## intermetallic Ni₅Co₆ (space group C2/m)
MACE-MPA-0 (machine-learned potential) results
V/N: 11 Å³/atom

## fluorite-type PtSn2 (space group Fm-3m)
r2SCAN-L results
density of states within about 0.2 eV of the Fermi energy: 0.342 states/eV per atom
Fermi-surface average of vF: 8.925 10⁵ m/s

## intermetallic In₂Au₂Sn₃ (space group I4mm), Hg_In defect (12-fold site), 1 in 10
MS-B86bl results
density of states within about 0.4 eV of the Fermi energy: 0.392 states/eV per atom

## C₂Ge₅Si₇ (space group C2), Ga_Si defect (site 4 of 4), 1 in 21
HSE results
ΔE_sub: 0.6 eV

## intermetallic RhIn₆ (space group P4/mmm), Zn_In defect (site 1 of 3), 8.33% Zn
r²SCAN results
remark: doubtful: the k-mesh, or the interpolation on it, may be too coarse
cell length a: 4.576 Å
unit-cell edge length c: 7.720 Å

## double perovskite CoLa₂O₆Pt, In_Co defect, 1 in 4
HSE results
cell spin magnetic moment: 8 μB
max. atomic spin moment ms: 2.664 μB

## lithium lutetium telluride (LiLuTe₂) (space group P3̄m1), (112̄0) surface, 8.4 Å film
HSEsol results
computed Eg: 2.5 eV

## Al₅As₄P (space group I4̄)
r2SCAN+rVV10 results
hole effective mass mh* harmonically averaged over directions: 0.285 m_0

## RbVCl6 (space group C2/m)
PET-OMat-S (machine-learned potential) results
remark: doubtful: it relaxed to a cell whose proportions differ from the given one's by over 8%
formation energy from the elements: -1.4 eV/atom

## barium strontium germanide (Ba₂SrGe₆) (space group Immm), K_Sr defect, 1 in 4
HSE results
density of states within about 0.4 eV of the Fermi energy: 0.219 states/eV per atom

## intermetallic HfCoAl₂ (space group Cmcm)
mBEEF results
computed Eg: 0.0 eV

## Tl2PdCl3Br (space group Amm2)
r2SCANh results
remark: doubtful
computed width of the largest electronic gap close to EF: 1.788 eV

## yttrium aluminum carbide (YAl₃C₃) (space group P6₃/mmc), In_Al defect (3-fold site), 1 in 18
LAK results
remark: doubtful: it includes the strain energy of another functional's geometry
ΔE_sub: 2.6 eV

## intermetallic Y₂Ag₂MgGa₂ (space group C2/m)
GGA-PBEsol results
V/N: 21 Å³/atom

## In2SbBi (space group I-42d)
DFT-LDA results
formation energy from the elements: 0.0 eV/atom

## AlB₂GaP₄ (space group Cm), V_P× defect (site 3 of 4), 32-atom cell
HSE results
computed width of the largest electronic gap close to EF: 0.376 eV
computed occupied-unoccupied gap: 0.000 eV

## hafnium titanium niobium nitride (Hf₂TiNbN₄) (space group I4̄m2)
BEEF-vdW results
computed Eg: 0.0 eV

## zirconium nickel boride (ZrNi₅B₂) (space group Immm), (100) surface, 8.4 Å film
PET-OMat-S (machine-learned potential) results
E_surf: 2.3 J/m2

## lead telluride (PbTe₃) (space group P4/nmm)
GGA-PBEsol results
remark: without LO-TO splitting
top zone-centre optical mode: 136 cm⁻¹

## AsGa₂In₂N₃(112̄0) surface (space group R3m), 3.5 Å film
r²SCAN results
conduction band minimum below the vacuum level: 3.7 eV

## BiCaClO₂(010) surface (space group P2₁/m), 6.1 Å film
vdW-DF3-opt1 results
conduction band minimum below the vacuum level: 2.4 eV

## AsIn₆P₂Sb₃ (space group Pmm2), V_In× defect (site 1 of 6), 24-atom cell, from the pure elements
MS-B86bl results
remark: doubtful: it includes the strain energy of another functional's geometry
defect formation enthalpy ΔHf: 3.9 eV

## Mo2RhPt (space group P4/mmm), neutral Pt-on-Rh antisite, 32-atom cell, from the pure elements
HSE results
remark: doubtful: it includes the strain energy of another functional's geometry
defect formation enthalpy ΔHf: -0.1 eV

## Sr4ZnIn (space group P4/mmm)
r²SCAN results
cell length a: 4.011 Å
unit-cell edge length c: 14.57 Å
mass per unit volume: 3.761 g/cm^3
average nearest-neighbor distance: 3.433 Å
separation of the closest pair of atoms: 3.382 Å